Compound; Space group; Case; Method; Remark; Result
amorphous In-Ga-Zn oxide (In:Ga:Zn = 2:1:2); -; "Zn atom (bonded to 3 O and 1 H; to 4 O without the defect; 1.71 Å from the defect) at an O vacancy holding one H (charge +1; as H on metal; the missing O was bonded to 1 In, 1 Ga and 2 Zn; nearest metals Zn at 2.0 Å, Zn at 2.0 Å, Ga at 2.2 Å, In at 2.9 Å and Zn at 3.1 Å)"; HSE06 on r2SCAN geometries; "such values missed their lab check; a learned potential made the glass; includes a lasting rearrangement of the glass"; C_Q (e²qQ/h) of ⁶⁷Zn -10.8 MHz
silicon–carbon bond scission by the OH⁻ ion in water for SiC or SiCO modeled as the cluster Si(CH2SiH3)F2-CH2SiH3; -; plus 3 explicit H2O, etchant conc. 1 M, proceeding associatively; PBE0-D3(BJ)/SMD//B3LYP-D4; this method missed its lab check; "Gibbs free energy of the reactant complex relative to the separated reactants at 25 °C 31.3 kJ/mol; G_rel of the Si–O bond-forming, H-transfer transition state TS1 (25 °C, zero at separated reactants) 48.0 kJ/mol; free energy ΔG of the reaction intermediate referenced to infinitely separated reactants (adduct, 25 °C) -14.6 kJ/mol; ΔG of TS2 vs. separated reactants (Si–C cleavage + H transfer, 25 °C) 99.8 kJ/mol; Gibbs free energy of the product complex relative to the separated reactants at 25 °C -96.6 kJ/mol"
gas-phase abstraction Ir(MeCp)(cod) + H → Ir(cyclo[CH2CH2CHCHCH2CHCHCH])(MeCp) + H2; -; cod: 1,5-cyclooctadiene; PBE0-D3(BJ)//ωB97X-D3(BJ); the same calculation in ωB97M-V missed its lab check on activation energies; enthalpy of activation at 298 K (doublet pathway, from separated reactants) 0.7 kJ/mol
β-SiC; -; Zr-on-C substitution (Zr_C); G0W0@r2SCAN + r2SCAN relaxation energies; "less sure for a partly filled d or f shell; not converged with the cell's size; not checked against measurements"; "E(+2/+1) - E_VBM 1.43 eV; E(+1/0) - E_VBM 1.83 eV"
MoSi2; I4/mmm, tetragonal; 1/2[1-11](110) slip, glide-plane interlayer distance 2.25 Å, biaxially stretched by 2% parallel to the slip plane; RPBE on r2SCAN geometries; not checked against measurements; unstable stacking-fault energy, relaxed only along the normal 2072 mJ/m²
reaction 2 TiI4(g) + SiCl4(g) + 4 H2(g) → TiSi(s) + TiCl4(g) + 8 HI(g); -; -; rev-vdW-DF2; this method missed its lab check, putting depositions too far uphill; "electronic reaction energy ΔE_r 5.58 eV; free energy change of the reaction at 200 °C, 1 bar of each gas 3.86 eV; free energy change of the reaction at 300 °C, 1 bar of each gas 3.55 eV; free energy change of the reaction at 400 °C, 1 bar of each gas 3.25 eV"
bare Si(100) in the p(2×2) buckled-dimer reconstruction; -; "Ta atom (in Cl4Ta; bonded to 4 Cl, and to Si of the surface) of reacted TaCl5 (split into Cl4Ta (on Si) and Cl (on Si)), surface coverage 0.85 nm⁻²"; r2SCAN ΔSCF on r2SCAN+rVV10 geometries; "not checked against measurements; other products may be lower; less sure, as electrons probably drifted into a level that the hole pulls down; less sure for a transition metal in a compound"; "Ta 4f7/2 binding energy shift relative to Ta bonded to 5 Cl in gas-phase TaCl5 -3.66 eV; final-state component ΔE_final of the Ta 4f7/2 shift from Ta bonded to 5 Cl in TaCl5 gas -2.86 eV"
electron-impact ion-pair formation from gas-phase CF3CHFCF3 giving rearranged CF3CHCF3⁺ and F⁻; -; parent molecule: 1,1,1,2,3,3,3-heptafluoropropane; B2GP-PLYP-D3(BJ)//ωB97X-D3(BJ); not checked against measurements; thermochemical onset at 0 K 10.57 eV
amorphous Ga2O3; -; "O atom (bonded to 3 Ga; 3.94 Å from the defect) at interstitial H (charge +1; as a hydroxyl; nearest metals Ga at 2.5 Å, Ga at 2.6 Å, Ga at 2.9 Å, Ga at 3.0 Å and Ga at 3.3 Å)"; r2SCAN meta-GGA; "not checked against measurements; a learned potential made the glass; without the cell's charged background, about 0.2 eV higher per unit of positive charge; with the core hole its sign may differ"; "O 1s XPS binding energy shift (initial-state approximation) referenced to the mean of all O sites in the defect-free film -0.12 eV; initial-state O 1s core-level binding energy shift relative to the same atom in the defect-free structure 0.06 eV"
H2S adsorbed on bare monoclinic HfO2(-111); -; coverage 0.76 per nm², reacted: split into SH (on Hf) and H (on O), 1 S-H bond opened; r2SCAN+rVV10; "not checked against measurements; other products may be lower"; ΔE_ads, reactive, from the gas phase (exothermic < 0) -1.61 eV
low quartz (SiO2); -; Sb-on-Si substitution (Sb_Si), q = 0, S = 1/2, approximately C1 symmetry; PBEsol on HSE06 geometries; -; "net spin magnetization summed over all O sites 0.63 electrons; net spin magnetization summed over all Sb sites 0.35 electrons; net spin magnetization summed over all Si sites 0.01 electrons"
model of the nitrided Ge(001)–GeO2 interface; -; model's 56 O atoms bonded to two Ge in the amorphous GeO2 in a stack; PBEsol on HSE06 geometries; "atoms' shifts narrowly missed their lab check; one small model of the interface"; "site-averaged O 1s XPS binding energy shift from the mean peak position inside the amorphous GeO2 (initial-state approximation) -0.02 eV; minimum O 1s binding-energy shift in the initial-state approximation, referenced to the mean line inside the amorphous GeO2 layer -0.43 eV; maximum O 1s binding-energy shift in the initial-state approximation, referenced to the mean in the amorphous GeO2 interior 0.31 eV"
gas-phase reaction Zr(OMe)3(OtBu) → Zr(OH)(OMe)3 + Me2C=CH2; -; -; transition-state theory on PBE0-D3(BJ); not checked against measurements; "log10 of the first-order rate coefficient at the high-pressure limit, in s⁻¹, at 200 °C -14.0; log10 of the first-order rate coefficient at the high-pressure limit, in s⁻¹, at 300 °C -9.2; log10 of the first-order rate coefficient at the high-pressure limit, in s⁻¹, at 400 °C -5.8"
hydroxylated α-Al2O3(0001) surface (15.3 bridging OH nm⁻²); -; "reaction O-H* + O-SiH2(NEt2)* → (O)2SiH2* + HNEt2 (later ligand exchange; following O-H* + SiH2(NEt2)2 → O-SiH2(NEt2)* + HNEt2; the grafted Si is bonded to one O of the surface), in-plane supercell area 1.37 nm²"; HSE06-D3(BJ)//r2SCAN+rVV10; not checked against measurements; "ΔE_r at the best site identified, products at infinite separation 0.52 eV; pre-desorption reaction energy (to adsorbed products) 0.49 eV"
amorphous multicomponent oxide with In, Ga and Zn cations in a mole ratio of 3:1:1; -; "O atom (neighbours Ga at 1.80 Å (which has 4 O), In at 2.06 Å (4 O), Zn at 2.06 Å (5 O); 3.22 Å from the defect) at an O vacancy (charge 0; the missing O was bonded to 3 In and 1 Ga; nearest metals Ga at 1.6 Å, In at 1.8 Å, In at 2.4 Å, In at 2.7 Å and In at 3.4 Å)"; LAK on r2SCAN geometries; "such values missed their lab check; a learned potential made the glass"; "C_Q(¹⁷O) 4.62 MHz; EFG tensor asymmetry 0.64"
the reaction Al(CH3)2Cl2* + CoCl* → Al(CH3)Cl2* + Co(CH3)Cl* on Al/Co-terminated CoAl(110); -; -; optB88-vdW//rev-vdW-DF2; "the same calculation in rev-vdW-DF2 missed its lab check; a bond is so stretched that an adsorbate may be little more than its pieces; a pose with a barely broken bond is lower; the program warned about an electronic state; further bonds break past the saddle"; reaction barrier referenced to the separately adsorbed reactants 0.81 eV
two-atom system of uncharged Ne and Xe in free space; -; lowest-energy state found, with respect to the isolated atoms; scalar-relativistic Hartree-Fock; the same calculation in r2SCAN missed its lab check on noble gases' repulsion below 80 eV; "interaction energy ΔE_int at 3 Å 0.137 eV; interaction energy ΔE_int at 3.25 Å 0.058 eV"
180° (010) wall between ferroelectric domains of Pca21 orthorhombic Hf0.750Ce0.250O2; -; tetragonal distortion of equal sign in both domains, polar layers at the same height, 1 random configuration, cell size 216 sites; PBEsol on r2SCAN+rVV10 geometries; "not checked against measurements; the walls aren't all flat"; wall energy 68 mJ/m²
diamond(111), with one H on each top C atom; -; reaction C-H* + MoO2Cl2 → C-MoO2Cl* + HCl (ligand exchange on a hydrogen-ended surface), in-plane supercell area 0.88 nm²; transition-state theory on r2SCAN+rVV10; not checked against measurements; "log10 of the rate coefficient in s⁻¹ for crossing the barrier out of the adsorbed state at 300 °C -17.7; log10 of the rate coefficient in s⁻¹ for crossing the barrier out of the adsorbed state at 400 °C -13.1"
isolated slab with 6 metal-atom layers built from bulk ferroelectric Pca21 Hf0.5Zr0.5O2 in the (001) orientation; -; polar axis c, Hf and Zr in alternate planes, in-plane lattice relaxed, with areas as cut, with 1 × (OH⁻ added on the positive face and H⁺ added on the negative face) per 26 Å² cell; r2SCAN+rVV10; "not checked against measurements; sensitive to the arrangement of H"; vacuum level (VL) offset of the +P face with respect to the −P face 0.18 eV
CO2 adsorbed on O-precovered Mo(110) with 6.2 O atoms per nm²; -; slab cell with a surface area of 1.12 nm²; rev-vdW-DF2; -; "net atoms-in-molecules (AIM) charge of the adsorbate -1.18 e; work function shift upon adsorption 0.40 eV; highest unscaled harmonic adsorbate frequency ω_max 1340 cm^-1"
SnZn2O4; P4122, tetragonal; Gd-on-Zn substitution (Gd_Zn), 4c site, 4 oxygen neighbours, average distance 1.99 Å, chemical potentials fixed at the pure-element values; rev-vdW-DF2 with HSE06 band edges; "the guest's 4f shell is frozen; not checked against measurements"; "formation energy ΔE_f with the Fermi level at the center of the bandgap -4.84 eV; lowest-formation-energy charge state at midgap 1 e"
O_i near the a-Al2O3/a-InGa3Zn2O8 interface; -; 0.9 Å into the amorphous InGa3Zn2O8 from interface 2, bonded to 1 Al + 1 Ga + 1 O at charge +2, bonded to 1 Ga + 1 In + 1 Zn at charge -2; r2SCAN meta-GGA; "one site in one model; the glass itself may hold the carrier; includes a wider rearrangement of the stack; the defect moves or rebonds away from this site; not converged with the cell's size; its depth differs with its charge; the same calculation in HSE06 missed its lab check"; E(0/-2) − E_V, with E_V of amorphous InGa3Zn2O8 0.58 eV
CH4 adsorbed on Ni/Si-terminated NiSi(111); -; -; detailed balance with unit sticking on r2SCAN+rVV10//rev-vdW-DF2; the same calculation in rev-vdW-DF2 missed its lab check on binding energies; "log10 k_des (s⁻¹) at 200 °C 11.1; log10 k_des (s⁻¹) at 300 °C 11.2; log10 k_des (s⁻¹) at 400 °C 11.2"